Calculated properties

formula, space group, case, method, result
Al4C2Ge, R3m, at 3 GPa, r²SCAN, calculated electronic band gap 0.00 eV
Mg₃SeTe₂, Imm2, -, PBEsol, incompressibility 40 GPa